compound	system	functional	remark	standard Gibbs energy change at 25 °C [kJ/mol]
aqueous conversion of [RuO2(C3H3O4)(OH)(H2O)] (trigonal bipyramidal, triplet, ligand bound by 1 carboxyl O, protonated at carboxyl O) to [RuO2(C3H3O4)(OH)(H2O)] (trigonal bipyramidal, singlet, ligand bound by 1 carboxyl O, protonated at carboxyl O)	ligand, in any protonation state: malonate	LC-ωPBE-D3(BJ)/SMD//B3LYP-D4 with no outer waters	not checked against measurements	18.4
aqueous conversion of [Ce(C7H4O3)(H2O)6]⁺ (square antiprismatic, doublet, ligand bound by 1 carboxyl O and 1 phenolic O) to [Ce(C7H4O3)(H2O)5]⁺ (capped trigonal prismatic, doublet, ligand bound by 1 carboxyl O and 1 phenolic O)	balanced by liquid water; ligand, in any protonation state: salicylate	LC-ωPBE-D3(BJ)/SMD//B3LYP-D4 with no outer waters	not checked against measurements	-6.4
aqueous conversion of [Mn(C2H3O2)(OH)(H2O)4] (octahedral, sextet, ligand bound by 1 carboxyl O) to [Mn(C2H3O2)(OH)(H2O)3] (trigonal bipyramidal, sextet, ligand bound by 1 carboxyl O)	balanced by liquid water; ligand, in any protonation state: acetate	ωB97M-V/SMD//B3LYP-D4 with 12 explicit outer waters and a learned potential's vibrations	not checked against measurements; unsure by about 10 kJ/mol	29.0
aqueous conversion of [Ce(C5H7O2)(OH)(H2O)6]²⁺ (tricapped trigonal prismatic, singlet, ligand bound by 2 carbonyl O) to [Ce(C5H7O2)(OH)(H2O)4]²⁺ (capped trigonal prismatic, singlet, ligand bound by 2 carbonyl O)	balanced by liquid water; ligand, in any protonation state: acetylacetonate	r2SCAN-D4/SMD//B3LYP-D4 with no outer waters	not checked against measurements	0.8
aqueous conversion of [Y(C2H3O2)2(H2O)5]⁺ (tricapped trigonal prismatic, singlet, ligand bound by 4 carboxyl O) to [Y(C2H3O2)2(H2O)4]⁺ (dodecahedral, singlet, ligand bound by 4 carboxyl O)	balanced by liquid water; ligand, in any protonation state: acetate	ωB97M-V/SMD//B3LYP-D4 with no outer waters	not checked against measurements	-0.9
the aqueous conversion of [V(C2H4O2)(OH)(H2O)4]²⁺ (octahedral, triplet, ligand bound by 1 carboxyl O, protonated at carboxyl O) to [V(C2H3O2)(H2O)5]²⁺ (octahedral, triplet, ligand bound by 1 carboxyl O)	balanced by liquid water; ligand, in any protonation state: acetate	LC-ωPBE-D3(BJ)/SMD//B3LYP-D4 with no outer waters	not checked against measurements	5.9
aqueous conversion of [Co(C6H12NO4)(H2O)2]⁺ (distorted octahedral, quartet, ligand bound by 2 alcohol OH, 1 amine N and 1 carboxyl O, protonated at coordinated alcohol O ×2) to [Co(C6H12NO4)(H2O)]⁺ (trigonal bipyramidal, quartet, ligand bound by 2 alcohol OH, 1 amine N and 1 carboxyl O, protonated at coordinated alcohol O ×2)	balanced by liquid water; ligand, in any protonation state: bicinate	r2SCAN-D4/SMD//B3LYP-D4 with no outer waters	not checked against measurements	8.5
aqueous conversion of [Mg(C10H12N2O8)(H2O)]²⁻ (pentagonal bipyramidal, singlet, ligand bound by 2 amine N and 4 carboxyl O) to [Mg(C10H12N2O8)]²⁻ (octahedral, singlet, ligand bound by 2 amine N and 4 carboxyl O)	balanced by liquid water; ligand, in any protonation state: ethylenediaminetetraacetate	ωB97M-V/SMD//B3LYP-D4 with 12 explicit outer waters and a learned potential's vibrations	not checked against measurements; unsure by about 10 kJ/mol	5.0
aqueous conversion of [Bi(C2HO4)(H2O)6]²⁺ (dodecahedral, singlet, ligand bound by 2 carboxyl O, protonated at carboxyl O) to [Bi(C2HO4)(H2O)7]²⁺ (dodecahedral, singlet, ligand bound by 1 carboxyl O, protonated at carboxyl O)	balanced by liquid water; ligand, in any protonation state: oxalate	ωB97M-V/SMD//B3LYP-D4 with 12 explicit outer waters and a learned potential's vibrations	not checked against measurements; unsure by about 10 kJ/mol	22.0
aqueous conversion of [Ge(C3H2O4)2(OH)(H2O)]⁻ (octahedral, singlet, ligand bound by 4 carboxyl O) to [Ge(C3H2O4)2(OH)]⁻ (trigonal bipyramidal, singlet, ligand bound by 4 carboxyl O)	balanced by liquid water; ligand, in any protonation state: malonate	LC-ωPBE-D3(BJ)/SMD//B3LYP-D4 with no outer waters	not checked against measurements	3.2
aqueous conversion of [Sr(C2H4NO2)(OH)(H2O)6] (distorted dodecahedral, singlet, ligand bound by 1 carboxyl O) to [Sr(C2H4NO2)(OH)(H2O)4] (octahedral, singlet, ligand bound by 1 carboxyl O)	balanced by liquid water; ligand, in any protonation state: glycinate	ωB97M-V/SMD//B3LYP-D4 with no outer waters	not checked against measurements	3.3
aqueous conversion of [Au(SO4)2(H2O)2]⁻ (square planar, singlet, ligand bound by 2 sulfuryl O) to [Au(HSO4)(SO4)(OH)]⁻ (square planar, singlet, ligand bound by 3 sulfuryl O, protonated at sulfuryl O)	balanced by liquid water; ligand, in any protonation state: sulfate	ωB97M-V/SMD//B3LYP-D4 with no outer waters	not checked against measurements	1.4
the aqueous conversion of [TeO3]²⁻ (trigonal pyramidal, singlet) to [TeO2(OH)2]²⁻ (seesaw, singlet)	balanced by liquid water	PBE0-D3(BJ)/SMD//B3LYP-D4 with no outer waters	not checked against measurements	12.3
aqueous conversion of [Hf(HPO4)(OH)(H2O)4]⁺ (pentagonal bipyramidal, singlet, ligand bound by 2 phosphoryl O, protonated at phosphoryl O) to [Hf(HPO4)(OH)(H2O)5]⁺ (dodecahedral, singlet, ligand bound by 2 phosphoryl O, protonated at phosphoryl O)	balanced by liquid water; ligand, in any protonation state: phosphate	ωB97M-V/SMD//B3LYP-D4 with no outer waters	not checked against measurements	14.6
aqueous conversion of [MoO3(HPO4)]²⁻ (tetrahedral, singlet, ligand bound by 1 phosphoryl O, protonated at phosphoryl O) to [MoO3(HPO4)(H2O)]²⁻ (octahedral, singlet, ligand bound by 2 phosphoryl O, protonated at phosphoryl O)	balanced by liquid water; ligand, in any protonation state: phosphate	LC-ωPBE-D3(BJ)/SMD//B3LYP-D4 with no outer waters	not checked against measurements	23.3
the aqueous conversion of [Cr(C6H5O7)(OH)(H2O)2]⁻ (octahedral, quartet, ligand bound by 1 alcohol O and 2 carboxyl O, protonated at carboxyl O) to [Cr(C6H4O7)(H2O)3]⁻ (octahedral, quartet, ligand bound by 1 alcohol O and 2 carboxyl O)	balanced by liquid water; ligand, in any protonation state: citrate	PBE0-D3(BJ)/SMD//B3LYP-D4 with no outer waters	not checked against measurements	21.2
aqueous conversion of [Mg(C3H2O4)(OH)(H2O)3]⁻ (octahedral, singlet, ligand bound by 2 carboxyl O) to [Mg(C3H2O4)(OH)(H2O)2]⁻ (trigonal bipyramidal, singlet, ligand bound by 2 carboxyl O)	balanced by liquid water; ligand, in any protonation state: malonate	r2SCAN-D4/SMD//B3LYP-D4 with no outer waters	not checked against measurements	-1.4
aqueous conversion of [Cu(H2O2)(O2)(H2O)4]⁺ (octahedral, triplet, ligand bound by 1 O and 1 OH, protonated at O and coordinated O) to [Cu(H2O2)(O2)(H2O)3]⁺ (square pyramidal, triplet, ligand bound by 1 O and 1 OH, protonated at O and coordinated O)	balanced by liquid water; ligand, in any protonation state: peroxide	r2SCAN-D4/SMD//B3LYP-D4 with no outer waters	not checked against measurements; a ligand is largely a radical, so the oxidation state is only formal	3.6
aqueous conversion of [Ce(H3SiO4)2(OH)(H2O)4] (capped octahedral, doublet, ligand bound by 2 O, protonated at O ×6) to [Ce(H2SiO4)(H3SiO4)(H2O)6] (dodecahedral, doublet, ligand bound by 2 O, protonated at O ×5)	balanced by liquid water; ligand, in any protonation state: silicate	ωB97M-V/SMD//B3LYP-D4 with 12 explicit outer waters and a learned potential's vibrations	not checked against measurements; unsure by about 10 kJ/mol	14.0
aqueous conversion of [Ce(C2H3O2)2(OH)(H2O)3] (distorted dodecahedral, doublet, ligand bound by 4 carboxyl O) to [Ce(C2H3O2)2(OH)(H2O)3] (pentagonal bipyramidal, doublet, ligand bound by 3 carboxyl O)	ligand, in any protonation state: acetate	LC-ωPBE-D3(BJ)/SMD//B3LYP-D4 with no outer waters	not checked against measurements	3.1
aqueous conversion of [Zn(CH2N5)(OH)(H2O)3] (distorted trigonal bipyramidal, singlet, ligand bound by 1 ring N) to [Zn(CH2N5)(OH)(H2O)2] (tetrahedral, singlet, ligand bound by 1 ring N)	balanced by liquid water; ligand, in any protonation state: 5-aminotetrazolate	PBE0-D3(BJ)/SMD//B3LYP-D4 with no outer waters	not checked against measurements	-6.2
aqueous conversion of [Sn(NH2OH)(H2O)4]²⁺ (roughly square pyramidal, singlet, ligand bound by 1 O on N, protonated at amine N) to [Sn(NH2OH)(H2O)3]²⁺ (seesaw, singlet, ligand bound by 1 O on N, protonated at amine N)	balanced by liquid water; ligand, in any protonation state: hydroxylamine	ωB97M-V/SMD//B3LYP-D4 with no outer waters	not checked against measurements	-0.7
aqueous conversion of [Ti(H2PO4)(OH)(H2O)4]⁺ (octahedral, doublet, ligand bound by 1 phosphoryl O, protonated at phosphoryl O ×2) to [Ti(H2PO4)(OH)(H2O)3]⁺ (square pyramidal, doublet, ligand bound by 1 phosphoryl O, protonated at phosphoryl O ×2)	balanced by liquid water; ligand, in any protonation state: phosphate	PBE0-D3(BJ)/SMD//B3LYP-D4 with no outer waters	not checked against measurements	12.3
aqueous conversion of [Co(C3H4N2)3(H2O)3]²⁺ (octahedral, quartet, ligand bound by 3 ring N, protonated at ring N ×3) to [Co(C3H4N2)3(H2O)2]²⁺ (trigonal bipyramidal, quartet, ligand bound by 3 ring N, protonated at ring N ×3)	balanced by liquid water; ligand, in any protonation state: imidazole	ωB97M-V/SMD//B3LYP-D4 with no outer waters	not checked against measurements	4.2
aqueous conversion of [Sr(C2O4)(OH)(H2O)5]⁻ (dodecahedral, singlet, ligand bound by 2 carboxyl O) to [Sr(C2O4)(OH)(H2O)6]⁻ (dodecahedral, singlet, ligand bound by 1 carboxyl O)	balanced by liquid water; ligand, in any protonation state: oxalate	ωB97M-V/SMD//B3LYP-D4 with 12 explicit outer waters and a learned potential's vibrations	not checked against measurements; unsure by about 10 kJ/mol	2.0
aqueous conversion of [Hg(C2H3N3)2(H2O)3]²⁺ (distorted square pyramidal, singlet, ligand bound by 2 ring N, protonated at ring N ×2) to [Hg(C2H3N3)2(H2O)]²⁺ (T-shaped, singlet, ligand bound by 2 ring N, protonated at ring N ×2)	balanced by liquid water; ligand, in any protonation state: 1,2,4-triazole	LC-ωPBE-D3(BJ)/SMD//B3LYP-D4 with no outer waters	not checked against measurements; a structure keeps a stray imaginary mode	-14.7
the aqueous conversion of [Ga(C3H4N2)2(OH)(H2O)3]²⁺ (octahedral, singlet, ligand bound by 2 ring N, protonated at ring N ×2) to [Ga(C3H4N2)2(OH)(H2O)2]²⁺ (trigonal bipyramidal, singlet, ligand bound by 2 ring N, protonated at ring N ×2)	balanced by liquid water; ligand, in any protonation state: imidazole	PBE0-D3(BJ)/SMD//B3LYP-D4 with no outer waters	not checked against measurements	-3.4
aqueous conversion of [Cu(C6H15NO3)(H2O)]²⁺ (trigonal bipyramidal, doublet, ligand bound by 3 alcohol OH and 1 amine N, protonated at coordinated alcohol O ×3) to [Cu(C6H15NO3)(H2O)3]²⁺ (octahedral, doublet, ligand bound by 2 alcohol OH and 1 amine N, protonated at alcohol O and coordinated alcohol O ×2)	balanced by liquid water; ligand, in any protonation state: triethanolamine	LC-ωPBE-D3(BJ)/SMD//B3LYP-D4 with no outer waters	not checked against measurements; a structure keeps a stray imaginary mode	30.2
aqueous conversion of [Ti(C6H4O2)2(OH)(H2O)]⁻ (distorted octahedral, singlet, ligand bound by 4 phenolic O) to [Ti(C6H4O2)2(OH)]⁻ (square pyramidal, singlet, ligand bound by 4 phenolic O)	balanced by liquid water; ligand, in any protonation state: catecholate	PBE0-D3(BJ)/SMD//B3LYP-D4 with no outer waters	not checked against measurements	-1.0
aqueous conversion of [Ce(C2H3O2)3(H2O)4] (tricapped trigonal prismatic, doublet, ligand bound by 5 carboxyl O) to [Ce(C2H3O2)3(H2O)5] (capped square antiprismatic, doublet, ligand bound by 4 carboxyl O)	balanced by liquid water; ligand, in any protonation state: acetate	ωB97M-V/SMD//B3LYP-D4 with 12 explicit outer waters and a learned potential's vibrations	not checked against measurements; unsure by about 10 kJ/mol	12.0
aqueous conversion of [TaO(C3H2O4)(OH)3]²⁻ (distorted octahedral, singlet, ligand bound by 2 carboxyl O) to [Ta(C3H2O4)(OH)5]²⁻ (octahedral, singlet, ligand bound by 1 carboxyl O)	balanced by liquid water; ligand, in any protonation state: malonate	PBE0-D3(BJ)/SMD//B3LYP-D4 with no outer waters	not checked against measurements	28.0
the aqueous conversion of [HfF4(H2O)4] (dodecahedral, singlet) to [HfF4(H2O)3] (capped trigonal prismatic, singlet)	balanced by liquid water	ωB97M-V/SMD//B3LYP-D4 with no outer waters	not checked against measurements	-11.1